Simulation summary

formula & symmetry & system & functional & mean distance to the closest neighbouring atom [Å] & shortest bond length from Al to its first coordination sphere [Å] & d_max from Al to its first coordination shell [Å] \\
\hline
Al₃La₃N₂O₆ & Cm & uniaxial strain ∥ [001]: +2.4%, transverse dimensions constant & PBEsol & 1.925 & 1.692 & 1.933 \\